Simulation summary

Q: What does PBEsol ΔSCF on r2SCAN+rVV10 geometries give for a Sn atom (bonded to 4 N, and to O of the surface) of intact adsorbed Sn(NMe2)4 on surface-hydroxylated m-ZrO₂(1̄11) (4.5 OH_br/nm²) (coverage 0.75 per nm²) (remark: not checked against measurements; a bond of the surface opens)?
A: The Sn 3d5/2 core-level binding-energy shift relative to Sn with 4 N neighbours in gaseous TDMASn is -0.55 eV.

Q: What does HSE06 ΔSCF on r2SCAN+rVV10 geometries give for a surface Sn atom (bonded to 6 O, and to Zn of the adsorbate; 2.1 Å below the adsorbate-free surface's top heavy atom) beside the adsorbed product of the step O-H* + O-ZnEt* → (O)2Zn* + C2H6 (earlier: ZnEt2 binds at O-H and loses Et as C2H6) on hydroxylated rutile SnO2(110), with 4.7 terminal OH and 4.7 bridging OH per nm² (coverage 0.78 per nm²) (remark: its lab check passed, but had no case like this; the product may have lower forms)?
A: The ΔBE(Sn 3d5/2) vs. the substrate peak is -0.17 eV.